Calculated properties

| Crystal | Space group | experiment | Method | Result |
|---|---|---|---|---|
| SrHgSb2O7 | Imma | - | G0W0@r2SCAN, before the exciton | theoretical G₀W₀ quasiparticle gap (excitonic effects neglected) 2.40 eV |
| Ge2NbO6 | C2/m | - | r²SCAN | heat of formation -2.1 eV/atom |
| MnCrBO<sub>4</sub> | #62 | - | r2SCAN+U | bulk elastic modulus 171 GPa |
| Hf<sub>4</sub>CrC<sub>3</sub>P<sub>2</sub> | #164 | - | r²SCAN | site magnetic moment (max.) 2.44 Bohr magnetons; μ_0M_s 0.00 T; absolute DOS spin polarization at E<sub>F</sub> 0.00 %; energy by which FM order is favored over the best competing order -168 meV per magnetic atom |
| SiB<sub>5</sub>C | #12 | - | r²SCAN | average volume per atom 9 Å³ per atom |
| Ga<sub>2</sub>TeSe | #160 | - | r2SCAN+rVV10 | heat of formation -0.5 eV/atom |
| CsLi<sub>3</sub>TiS<sub>4</sub> | #160 | - | HSEsol | average volume per atom 26 Å³ per atom |
| MgSn<sub>2</sub>VO<sub>6</sub> | #148 | - | spin-polarised G0W0@HSE06 | energy of the lowest unoccupied d state relative to the CBM (G0W0 on HSE06) 4.06 eV |
| ZnMoN2 | P63/mmc | - | r²SCAN | net spin moment 0.0 Bohr magnetons per atom |
| MgGeBi<sub>2</sub> | #2 | - | r2SCAN+rVV10 | average volume per atom 29 Å³ per atom |
| CuInO | #9 | - | r²SCAN | volumetric mass density 7.78 g/cc; energy relative to competing phases 77 meV/atom; cohesive energy 4.01 eV/atom; density of states at the Fermi energy 0.11 per eV per atom |
| monoclinic ZrO<sub>2</sub> | #14 | shear modulus 97 GPa (monoclinic, polycrystal, extrapolated to zero porosity), Young's modulus 240 GPa (monoclinic, ceramic) | r²SCAN | rigidity modulus 92 GPa; elastic modulus 237 GPa |
| Cu<sub>2</sub>CSe<sub>3</sub> | #74 | - | r2SCAN+rVV10 | net spin moment 0.0 Bohr magnetons per atom |
| Pb2SbF | R-3m | - | r2SCAN+rVV10 | average volume per atom 25 Å³ per atom |
| Ca<sub>2</sub>RuNbO<sub>7</sub> | #46 | - | r²SCAN | volumetric mass density 4.63 g/cc; energy relative to competing phases 40 meV/atom; cohesive energy 5.90 eV/atom |
| trigonal Mg<sub>3</sub>As<sub>2</sub> | - | Mg3As2 (phase not stated): density 3.15 g/cm³ (298 K) | r²SCAN | volumetric mass density 3.49 g/cc; cohesive energy 2.94 eV/atom |
| Ti3MnFe2C | Fd-3m | - | r²SCAN | theoretical energy band gap 0.0 eV |
| CaHg2F6 | P-31m | - | r²SCAN | rigidity modulus 15 GPa; elastic modulus 41 GPa |
| Pb2TiVO6 | I4mm | - | r2SCAN+rVV10 | average volume per atom 13 Å³ per atom |
| MnFeSi<sub>2</sub> | #4 | - | r²SCAN | average volume per atom 11 Å³ per atom |
| Ti<sub>4</sub>Ta<sub>3</sub>Mn | #229 | - | r²SCAN | theoretical energy band gap 0.0 eV |
| Ga<sub>2</sub>ZrO<sub>3</sub> | #162 | - | r²SCAN | heat of formation -2.2 eV/atom |
| Sr<sub>2</sub>CoN | #140 | - | GGA-PBEsol | bulk elastic modulus 59 GPa |
| Fe6AlGe | P4/mmm | - | r²SCAN | volumetric mass density 7.44 g/cc; energy relative to competing phases 5 meV/atom; cohesive energy 4.56 eV/atom; density of states at the Fermi energy 0.43 per eV per atom |